First-principles data

VSi2 on GaAs(001); r²SCAN with HSE06 band edges (remark: this method failed a lab check: a barrier's change between two contacts on one III–V crystal; this method failed a lab check: a barrier's change between two nitrides or other such compounds on Si or Ge); electron barrier height: 0.529 eV; hole barrier height: 0.696 eV
orthorhombic Cu2SnTe3 (101)/orthorhombic Ca3SiO (110); r²SCAN+rVV10 with HSE06 band edges (remark: this method failed a lab check: a barrier's change between two metals on one substrate); electron barrier height: 0.778 eV; hole barrier height: -0.225 eV
hexagonal ZrB2 (10-11)/rhombohedral BaTiF6 (01-12); r²SCAN+rVV10 with HSE06 band edges (remark: this method failed a lab check: a barrier's change between two metals on one substrate); electron barrier height: 0.663 eV; hole barrier height: 5.98 eV
cubic DyH2 (111)/monoclinic Nb2O5 (001); r²SCAN+rVV10 with HSE06 band edges (remark: this method failed a lab check: a barrier's change between two metals on one substrate; 4f levels left out); electron barrier height: 0.301 eV; hole barrier height: 3.81 eV
cubic TaN (100)/rhombohedral Al2O3 (01-12); r²SCAN+rVV10 with HSE06 band edges (remark: this method failed a lab check: a barrier's change between two metals on one substrate); electron barrier height: 3.72 eV; hole barrier height: 4.47 eV
K (110) on a Hf-terminated SrHfO3 (101) (orthorhombic perovskite type) substrate; r²SCAN+rVV10 with HSE06 band edges; electron barrier height: 0.880 eV
fcc Au (111)/4H-CdBr2 (0001) [4H polytype]; r²SCAN+rVV10 with HSE06 band edges (remark: this method failed a lab check: a barrier's change between two metals on one substrate); electron barrier height: 0.715 eV; hole barrier height: 3.17 eV
fcc Pd (111)/α-Cr2O3 (0001); r²SCAN+rVV10 with HSE06 band edges (remark: this method failed a lab check: a barrier's change between two metals on one substrate); electron barrier height: 2.33 eV; hole barrier height: 2.22 eV
Sc/GaAs (110) contact; r²SCAN with HSE06 band edges (remark: this method failed a lab check: a barrier's change between two contacts on one III–V crystal; this method failed a lab check: a barrier's change between two nitrides or other such compounds on Si or Ge); electron barrier height: 0.385 eV; hole barrier height: 0.841 eV [experiment: Sc on GaAs: Schottky barrier for electrons = 0.71 eV (film, 1e+16 carriers per cm³, MOCVD-grown GaAs, metal deposited in UHV, I-V)]
tetragonal W5Si3 (100)/monoclinic ScTaO4 (010); r²SCAN+rVV10 with HSE06 band edges (remark: this method failed a lab check: a barrier's change between two metals on one substrate); electron barrier height: 1.74 eV; hole barrier height: 4.05 eV
Im-3m Na(110) on F-43m ScPtSb(110); r²SCAN+rVV10 with HSE06 band edges (remark: this method failed a lab check: a barrier's change between two metals on one substrate); electron barrier height: 0.907 eV; hole barrier height: -0.130 eV
P4/nmm ZrSiS(001) on Pnma GeS(001); r²SCAN+rVV10 with HSE06 band edges (remark: this method failed a lab check: a barrier's change between two metals on one substrate); electron barrier height: 0.741 eV; hole barrier height: 0.947 eV